Computed values

Cu2InAlO4 (P-3m1), +1.6% biaxial strain in the (0001) plane, other dimensions held | PBEsol (remark: doubtful) | hole effective mass (harmonic mean over directions) 3.073 m_e
W2GeSi3 (Cm), -1% uniaxial strain along [001] | r²SCAN | a-axis length 8.531 Å | b lattice parameter 3.249 Å | lattice parameter c 6.422 Å | theoretical density 10.56 g/cm^3 | ⟨d_NN⟩ 2.599 Å | distance from silicon to the closest atom in its first coordination shell 2.584 Å
Ru2AlO4 (Fd-3m), on the lattice of Fe2AlO4 | PBEsol | calculated E_g 0.00 eV
beta-copper(I) chloride, -3% (0001) biaxial strain | PBE | ΔE vs. the undeformed cell 7.655 meV per atom | average in-plane stress (σ_xx + σ_yy)/2 (tensile > 0) -1.635 GPa